Calculated properties

[DD-PBE0 on HSE06 geometries] quartz (SiO2) [P3221], pair made of Si-site Sn and the H interstitial (Sn_Si–H_i), charge 0, spin 1/2, about C1 symmetry, nucleus: Sn with 3 O at 1.94 to 2.01 Å, part of the defect and with the most spin: net spin within the atom's Voronoi cell = 0.508 electrons
[LAK + Landauer transport] the asymmetric 48.9° grain boundary (1 -4 0)/(-10 -2 7) (Σ51) in L12 Al3Li (remark: the same calculation in r2SCAN missed its lab check on pure metals' clean boundaries; a form of nearly equal energy has another resistance): area-normalized resistance = 0.944 fΩ m², average reflection probability R = 46.0 %, Landauer conductance per unit cross-sectional area = 0.4868 ×10¹⁵ S/m²
[ωB97M-V//ωB97X-D3(BJ)] the gas-phase dissociation CoOI⁻ → CoI + O⁻ (remark: not checked against measurements; unsure, as CCSD(T) disagrees): E_diss at 0 K = 5.31 eV
[DFT-r2SCAN] interstitial H in amorphous InGaZnO4 of low density (5.24 g/cm³), charge -1, as a hydroxyl whose O is bonded to Zn at 1.96 Å, In at 2.16 Å, with the next O 2.0 Å from H (remark: a learned potential made the glass; this method's wavenumbers just missed their lab check): ν_O-H (harmonic) = 3519 cm^-1, oxygen–hydrogen bond length = 0.976 Å, net atomic charge of H from Bader analysis = 0.59 e